First-principles data

Crystal  Case  Functional  Remark  Result
Ag_4 on unpassivated Si(100) p(2×2) (buckled-dimer reconstruction)  lowest-energy geometry found, no chemical reaction with the support  rev-vdW-DF2  the same calculation in r2SCAN+rVV10 missed its lab check; may include a change of the surface itself  cluster binding energy per atom vs. separated adatoms on the surface (positive = bound) 0.20 eV; E_(N−1) + E_1 − E_N (adsorbed clusters and isolated adatom) 0.55 eV
Au_2 adsorbed on F-covered α-cristobalite SiO2(101) (4.9 F/nm²)  lowest-energy geometry found, no chemical reaction with the support  rev-vdW-DF2  the same calculation in r2SCAN+rVV10 missed its lab check  cluster binding energy per atom vs. separated adatoms on the surface (positive = bound) 1.21 eV; E_(N−1) + E_1 − E_N (adsorbed clusters and isolated adatom) 2.42 eV; energy per metal atom referenced to the bulk phase of the metal 1.97 eV; E_b = (E_slab + n E_atom − E_cluster/slab)/n 1.40 eV
Ru_2 on unpassivated Ge(100) p(2×2) (buckled-dimer reconstruction)  most stable structure found, including reactions with the surface  PBEsol  the same calculation in r2SCAN+rVV10 missed its lab check; an atom lies within the surface; includes the cost of raising sunken adatoms to the surface; it reacts with the surface, and a lower structure may well be missing  cluster binding energy per atom vs. separated adatoms on the surface (positive = bound) 0.85 eV
a 2-atom Rh cluster on bare TiC(100)  lowest form found, unreacted with the surface  r²SCAN+rVV10  this method missed its lab check  cluster binding energy per atom vs. separated adatoms on the surface (positive = bound) 0.39 eV; E_(N−1) + E_1 − E_N (adsorbed clusters and isolated adatom) 0.77 eV; energy per metal atom referenced to the bulk phase of the metal 1.24 eV; E_b = (E_slab + n E_atom − E_cluster/slab)/n 4.54 eV
a 3-atom Ag cluster on TiN(111), with a full layer of O in the places of the next N  lowest form found, unreacted with the surface  r²SCAN+rVV10  this method missed its lab check; an idealized termination  cluster binding energy per atom vs. separated adatoms on the surface (positive = bound) 0.59 eV; E_(N−1) + E_1 − E_N (adsorbed clusters and isolated adatom) 1.54 eV; energy per metal atom referenced to the bulk phase of the metal 1.29 eV; E_b = (E_slab + n E_atom − E_cluster/slab)/n 1.88 eV
5-atom Cu cluster on Ru(0001), with a full layer of H in fcc hollows  lowest-energy geometry found, no chemical reaction with the support  RPBE  the same calculation in r2SCAN+rVV10 missed its lab check  cluster binding energy per atom vs. separated adatoms on the surface (positive = bound) 0.43 eV; energy per metal atom referenced to the bulk phase of the metal 0.72 eV; E_b = (E_slab + n E_atom − E_cluster/slab)/n 2.32 eV
MgO(100)-supported W_5 cluster (bare support)  lowest-energy geometry found, no chemical reaction with the support  PBEsol  the same calculation in r2SCAN+rVV10 missed its lab check  cluster binding energy per atom vs. separated adatoms on the surface (positive = bound) 3.97 eV; E_(N−1) + E_1 − E_N (adsorbed clusters and isolated adatom) 5.51 eV; energy per metal atom referenced to the bulk phase of the metal 3.53 eV; E_b = (E_slab + n E_atom − E_cluster/slab)/n 5.62 eV; fragmentation energy into adsorbed clusters of 3 and 2 atoms 6.09 eV
Sn5 cluster adsorbed on clean alpha-Al2O3(0001)  lowest-energy geometry found, no chemical reaction with the support  rev-vdW-DF2  the same calculation in r2SCAN+rVV10 missed its lab check; the flat form isn't level  cluster binding energy per atom vs. separated adatoms on the surface (positive = bound) 0.97 eV; E_(N−1) + E_1 − E_N (adsorbed clusters and isolated adatom) 1.05 eV; fragmentation energy into adsorbed clusters of 3 and 2 atoms 1.29 eV
Ag_6/4H-SiC(0001) with each topmost Si atom capped by one H  lowest-energy geometry found, no chemical reaction with the support  PBEsol  the same calculation in r2SCAN+rVV10 missed its lab check; a larger cell may hold a lower, longer shape  cluster binding energy per atom vs. separated adatoms on the surface (positive = bound) 1.35 eV; E_(N−1) + E_1 − E_N (adsorbed clusters and isolated adatom) 2.13 eV; energy per metal atom referenced to the bulk phase of the metal 1.33 eV; E_b = (E_slab + n E_atom − E_cluster/slab)/n 1.75 eV; fragmentation energy into adsorbed clusters of 4 and 2 atoms 1.78 eV; fragmentation energy into adsorbed clusters of 3 and 3 atoms 2.45 eV
Mo_3 on single-layer WS2  lowest-energy geometry found, no chemical reaction with the support  rev-vdW-DF2  the same calculation in r2SCAN+rVV10 missed its lab check  cluster binding energy per atom vs. separated adatoms on the surface (positive = bound) 2.25 eV; E_(N−1) + E_1 − E_N (adsorbed clusters and isolated adatom) 3.07 eV; energy per metal atom referenced to the bulk phase of the metal 3.50 eV; E_b = (E_slab + n E_atom − E_cluster/slab)/n 3.26 eV
Sn3/W(110)  lowest-energy geometry found, no chemical reaction with the support  r²SCAN+rVV10  this method missed its lab check  cluster binding energy per atom vs. separated adatoms on the surface (positive = bound) 0.14 eV; E_(N−1) + E_1 − E_N (adsorbed clusters and isolated adatom) 0.18 eV; E_b = (E_slab + n E_atom − E_cluster/slab)/n 4.83 eV
supported Rh_6 cluster on bare m-HfO2(-111)  lowest-energy geometry found, no chemical reaction with the support  HSE06+D3(BJ)//r²SCAN+rVV10  the same calculation in r2SCAN+rVV10 missed its lab check; rests on an intact structure that is metastable against reacting with the surface  cluster binding energy per atom vs. separated adatoms on the surface (positive = bound) 1.00 eV
6-atom Ti cluster on a free-standing MoS2 monolayer with 1/16 of the top-layer S atoms removed  lowest-energy geometry found, no chemical reaction with the support  r²SCAN+rVV10  this method missed its lab check; each separated part has a vacancy of its own; rests on an intact structure that is metastable against reacting with the surface; the flat form isn't level  cluster binding energy per atom vs. separated adatoms on the surface (positive = bound) -1.32 eV; E_(N−1) + E_1 − E_N (adsorbed clusters and isolated adatom) -1.35 eV; fragmentation energy into adsorbed clusters of 4 and 2 atoms -0.66 eV; fragmentation energy into adsorbed clusters of 3 and 3 atoms -0.16 eV
a 4-atom Ag cluster on Pt(111)  lowest form found, unreacted with the surface  RPBE  the same calculation in r2SCAN+rVV10 missed its lab check  cluster binding energy per atom vs. separated adatoms on the surface (positive = bound) 0.02 eV; E_(N−1) + E_1 − E_N (adsorbed clusters and isolated adatom) 0.03 eV; energy per metal atom referenced to the bulk phase of the metal -0.11 eV; E_b = (E_slab + n E_atom − E_cluster/slab)/n 2.13 eV; fragmentation energy into adsorbed clusters of 2 and 2 atoms 0.12 eV
3-atom Co cluster on a θ-TaN(0001) slab whose next N plane is replaced entirely by NH  lowest-energy geometry found, no chemical reaction with the support  RPBE  the same calculation in r2SCAN+rVV10 missed its lab check; an idealized termination  cluster binding energy per atom vs. separated adatoms on the surface (positive = bound) 0.66 eV; energy per metal atom referenced to the bulk phase of the metal 1.69 eV; E_b = (E_slab + n E_atom − E_cluster/slab)/n 2.66 eV
a 6-atom Cu cluster on Cu(100)  lowest form found, unreacted with the surface  PBEsol  the same calculation in r2SCAN+rVV10 missed its lab check; a larger cell may hold a lower, longer shape  cluster binding energy per atom vs. separated adatoms on the surface (positive = bound) 0.39 eV; E_(N−1) + E_1 − E_N (adsorbed clusters and isolated adatom) 0.60 eV; energy per metal atom referenced to the bulk phase of the metal 0.32 eV; E_b = (E_slab + n E_atom − E_cluster/slab)/n 3.75 eV; fragmentation energy into adsorbed clusters of 4 and 2 atoms 0.60 eV; fragmentation energy into adsorbed clusters of 3 and 3 atoms 0.72 eV
In6/Al(111)  lowest-energy geometry found, no chemical reaction with the support  RPBE  the same calculation in r2SCAN+rVV10 missed its lab check; a larger cell may hold a lower, longer shape; a cluster changed between flat and heaped in this method  cluster binding energy per atom vs. separated adatoms on the surface (positive = bound) 0.13 eV; E_(N−1) + E_1 − E_N (adsorbed clusters and isolated adatom) 0.18 eV; E_b = (E_slab + n E_atom − E_cluster/slab)/n 2.04 eV; fragmentation energy into adsorbed clusters of 4 and 2 atoms 0.22 eV; fragmentation energy into adsorbed clusters of 3 and 3 atoms 0.24 eV
Mo6/Rh(111)  lowest-energy geometry found, no chemical reaction with the support  PBEsol  the same calculation in r2SCAN+rVV10 missed its lab check  cluster binding energy per atom vs. separated adatoms on the surface (positive = bound) 0.48 eV; E_(N−1) + E_1 − E_N (adsorbed clusters and isolated adatom) 0.60 eV; energy per metal atom referenced to the bulk phase of the metal 0.98 eV; E_b = (E_slab + n E_atom − E_cluster/slab)/n 6.14 eV; fragmentation energy into adsorbed clusters of 3 and 3 atoms 0.72 eV
In5/Ta(110)  lowest-energy geometry found, no chemical reaction with the support  PBEsol  the same calculation in r2SCAN+rVV10 missed its lab check  cluster binding energy per atom vs. separated adatoms on the surface (positive = bound) 0.30 eV; E_(N−1) + E_1 − E_N (adsorbed clusters and isolated adatom) 0.42 eV; E_b = (E_slab + n E_atom − E_cluster/slab)/n 3.38 eV; fragmentation energy into adsorbed clusters of 3 and 2 atoms 0.57 eV
Co4/Mo(110)  lowest-energy geometry found, no chemical reaction with the support  RPBE  the same calculation in r2SCAN+rVV10 missed its lab check  cluster binding energy per atom vs. separated adatoms on the surface (positive = bound) 0.13 eV; E_(N−1) + E_1 − E_N (adsorbed clusters and isolated adatom) 0.30 eV; energy per metal atom referenced to the bulk phase of the metal 0.27 eV; E_b = (E_slab + n E_atom − E_cluster/slab)/n 4.08 eV; fragmentation energy into adsorbed clusters of 2 and 2 atoms 0.20 eV
a 2-atom Rh cluster on bare AlN(10-10)  lowest form found, unreacted with the surface  PBEsol  the same calculation in r2SCAN+rVV10 missed its lab check  cluster binding energy per atom vs. separated adatoms on the surface (positive = bound) 0.55 eV; E_(N−1) + E_1 − E_N (adsorbed clusters and isolated adatom) 1.10 eV; energy per metal atom referenced to the bulk phase of the metal 2.04 eV; E_b = (E_slab + n E_atom − E_cluster/slab)/n 4.63 eV
Bi 3-atom cluster on the bare (001) face of tetragonal W2N (β-Mo2N-type)  lowest-energy geometry found, no chemical reaction with the support  PBEsol  the same calculation in r2SCAN+rVV10 missed its lab check; the surface is metastable, as it has a lower form  cluster binding energy per atom vs. separated adatoms on the surface (positive = bound) -0.57 eV; E_b = (E_slab + n E_atom − E_cluster/slab)/n 4.24 eV
ZrN(100)-supported Pt_2 cluster (bare support)  lowest-energy geometry found, no chemical reaction with the support  PBEsol  the same calculation in r2SCAN+rVV10 missed its lab check  cluster binding energy per atom vs. separated adatoms on the surface (positive = bound) 0.15 eV; E_(N−1) + E_1 − E_N (adsorbed clusters and isolated adatom) 0.30 eV; energy per metal atom referenced to the bulk phase of the metal 1.07 eV
Pt4/Ag(111)  lowest-energy geometry found, no chemical reaction with the support  PBEsol  the same calculation in r2SCAN+rVV10 missed its lab check; rests on an intact structure that is metastable against reacting with the surface  cluster binding energy per atom vs. separated adatoms on the surface (positive = bound) 0.74 eV; E_(N−1) + E_1 − E_N (adsorbed clusters and isolated adatom) 1.12 eV; energy per metal atom referenced to the bulk phase of the metal 1.43 eV; fragmentation energy into adsorbed clusters of 2 and 2 atoms 1.51 eV